Q: What does r2SCAN+rVV10 give for an F atom (bonded to Ir of the surface) of adsorbed atomic F on bare Ir(111) (coverage 0.98 per nm²)?
A: The adsorbate–surface F–Ir bond length is 1.94 Å and the height above the topmost non-hydrogen atom of the adsorbate-free surface is 2.0 Å.